First-principles data

crystal	space group	system	functional	remark	calculated electronic gap between occupied and empty levels [eV]
SnZrS3Se	P3m1	substitutional Sb impurity at the Sn site, substitution level 1/4	DFT (LDA)	-	0.000
ordered Hg0.25Zn0.75S	P-4m2	substitutional Bi impurity at the S site (next to 4 Zn), at a (001) biaxial strain of +1.2% (ordered structure's axes), site fraction 1/16	DFT-PBEsol	-	0.000
Rb2GeSe3	C2/m	I substituting for Se (site 1 of 3), 16.7% I	DFT-PBE	-	0.000
BiSb3Se2Te4	P1	neutral Bi on the Se site (next to 1 Bi and 5 Sb), supercell size: 30 atoms	PBE+D3(BJ)	-	0.000
AlInScN3	P-3m1	substitutional Ti impurity at the Sc site, substitution level 1/8	PBE0	-	0.000
GaAl3As3Bi	R3m	-	DFT-PBEsol	-	0.000
ordered Si0.5Ge0.5	Ama2	neutral vacancy on the Si sublattice (next to 1 Ge and 3 Si), supercell size: 32 atoms	DFT (LDA)	doubtful: a label or description may not fit the structure that was computed	0.000
WSeS	-	substitutional As impurity at the Se site in a sheet, x_As = 14.3%	DFT-HSE06	-	0.000
half-Heusler SnNiTi	F-43m	neutral Sn on the Ti site, supercell size: 24 atoms	DFT-PBE	-	0.077
ordered Ga0.8Al0.2Sb	Cm	-	DFT (LDA)	-	0.000
CuPt-ordered InGaAs2	R3m	Ge substituting for In, 1 in 7	optB88-vdW	-	0.000
ordered W0.5Mo0.5S2	P-6m2	neutral vacancy on the S sublattice (next to 3 Mo), (0001)-oriented, in-plane biaxial strain of +2.25%, supercell size 24 atoms	optB88-vdW	-	0.124